DFT results

According to GGA-PBEsol, lanthanum lutetium oxide in Imma has a compression modulus of 147 GPa.
According to vdW-DF2, SrSiS3 in Pm-3m has a compression modulus of 53 GPa.
According to EAM (force field), Pt4NiCu5 in P4/mmm (remark: doubtful: it relaxed to a cell whose proportions differ from the given one's by over 8%) has a compression modulus of 176 GPa.
According to GGA-PBEsol, SrLu2HfO6 in R-3 has a compression modulus of 125 GPa.
According to MACE-MPA-0 (machine-learned potential), Mn3FeNi2 in P4/mmm has a compression modulus of 140 GPa.
According to GGA-PBEsol, HfSb in P213 has a compression modulus of 121 GPa.
At the SevenNet-l3i5 (machine-learned potential) level, Ca2PtCuAl4 in Amm2 shows a compression modulus of 58 GPa.
At the HSE06 hybrid DFT level, barium zirconate in R-3 shows a compression modulus of 108 GPa.
According to r2SCAN meta-GGA, Ba4Al6O12Te in I-43m has a compression modulus of 91 GPa.
According to GGA-PBEsol, MgCdZnHgS4 in Pmm2 has a compression modulus of 64 GPa.
According to r2SCAN meta-GGA, strontium arsenide in Immm has a compression modulus of 28 GPa.
At the optPBE-vdW level, Ru2NiAl in Fm-3m shows a compression modulus of 217 GPa.
According to EAM (force field), W4Pd in Fmmm has a compression modulus of 269 GPa.
According to GGA-PBEsol, MnZr3O in Cmcm has a compression modulus of 168 GPa.
According to PET-OMat-S (machine-learned potential), TaNi3AlGa in P4mm has a compression modulus of 172 GPa.
At the GGA-PBEsol level, PbSi3 in P-4m2 shows a compression modulus of 67 GPa.
According to r2SCAN meta-GGA, CoNi2Cd in P4/mmm has a compression modulus of 158 GPa.
At the HSE06 hybrid DFT level, Ca2CN2H2 in P-3m1 shows a compression modulus of 58 GPa.
At the SevenNet-l3i5 (machine-learned potential) level, Y2PtAuGa4Al8 in I4/mmm shows a compression modulus of 93 GPa.
According to SevenNet-0 (machine-learned potential), Ca3STe2 in P-3m1 has a compression modulus of 42 GPa.
According to PET-OMat-S (machine-learned potential), TiAlBr6 in R-3 has a compression modulus of 27 GPa.
According to MACE-MPA-0 (machine-learned potential), europium diselenide in I4/mmm has a compression modulus of 50 GPa.
At the MACE-MPA-0 (machine-learned potential) level, Ag2TaNbO6 in R3 shows a compression modulus of 123 GPa.
According to r2SCAN meta-GGA, ZrPo in P63/mmc has a compression modulus of 82 GPa.